{"compound": "ligand loss from Al(N(CH3)2)2Br* to give Al(N(CH3)2)Br* and N(CH3)2* on aluminum-terminated γ-TiAl(110)", "method": "r²SCAN+rVV10//rev-vdW-DF2", "remark": "this method puts whole depositions too far uphill; the slab's lower magnetic state isn't used", "reaction energy with each species adsorbed separately [eV]": 0.15}
{"compound": "splitting of surface-bound Mo(NH)I into surface-bound MoNI and one hydrogen adatom on the (001) face of beta-Mo2N terminated by molybdenum and nitrogen", "method": "optB88-vdW//rev-vdW-DF2", "remark": "this method puts whole depositions too far uphill; the program warned about an electronic state", "reaction energy with each species adsorbed separately [eV]": -0.02}
{"compound": "Mo(CO)2(NO)* fragmentation step giving Mo(CO)(NO)* + CO* on an Mo(110) slab", "method": "rev-vdW-DF2", "remark": "this method puts whole depositions too far uphill", "reaction energy with each species adsorbed separately [eV]": 0.09}
{"compound": "reaction Ir(acac)(CO)2* + O* → Ir(acac)(CO)* + CO2* on Ir(111)", "system": "acac: acetylacetonate", "method": "r²SCAN+rVV10//rev-vdW-DF2", "remark": "this method puts whole depositions too far uphill", "reaction energy with each species adsorbed separately [eV]": 0.92}